Simulation summary

- rhombohedral Hf4C3N in R-3m, ε_biax = +1% in the (0001) plane: AM05 density of states within about 0.2 eV of the Fermi energy 0.146 states/eV per atom